Zr3HfS8 (P-4m2) | DFT (PBE) (remark: doubtful) | hole effective mass (harmonic mean over directions) 0.368 mₑ
Ba2TiSnO6 (Pmm2), P = 6 GPa | DFT (PBE) (remark: doubtful) | hole effective mass (harmonic mean over directions) 1.091 mₑ
perovskite LaScO3 | DFT (r2SCAN) | hole effective mass (harmonic mean over directions) 1.582 mₑ
Ge3Si11 (Imm2), P = 6 GPa | GFN1-xTB (tight binding) (remark: doubtful: the gap is so narrow that the bands may be inverted) | hole effective mass (harmonic mean over directions) 0.278 mₑ
Al5P2As3 (R3m), -0.5% (0001) biaxial strain | DFT (r2SCAN) | hole effective mass (harmonic mean over directions) 0.319 mₑ
Y3LuO6 (R3), +2.4% (0001) biaxial strain | DFT (PBE) | hole effective mass (harmonic mean over directions) 1.337 mₑ | direction-averaged in-plane stress σ_ip (positive for tension) 6.884 GPa
K4Cl3Br (R-3m), +2% (0001) biaxial strain | PBE+D3 | hole effective mass (harmonic mean over directions) 2.541 mₑ | strain energy per atom 1.951 meV per atom | direction-averaged in-plane stress σ_ip (positive for tension) 0.454 GPa
BaCl2 (P-62m) | DFT (PBE) | hole effective mass (harmonic mean over directions) 1.130 mₑ
AlBN2 (Pmm2) | GLLB-SC (remark: doubtful) | hole effective mass (harmonic mean over directions) 1.100 mₑ
WMoS2Se2 (Cm), +3.6% uniaxial strain along [001], other dimensions held | rVV10 | hole effective mass (harmonic mean over directions) 0.703 mₑ
HgZn5S4Se2 (Cm), +1% (001) biaxial strain | DFT (r2SCAN) | hole effective mass (harmonic mean over directions) 0.439 mₑ | strain energy per atom 1.816 meV per atom | direction-averaged in-plane stress σ_ip (positive for tension) 1.331 GPa
Ge3SiO8 (P2/m), -1% biaxial strain in the (100) plane | revTPSS | hole effective mass (harmonic mean over directions) 1.317 mₑ | strain energy per atom 2.508 meV per atom | direction-averaged in-plane stress σ_ip (positive for tension) -4.095 GPa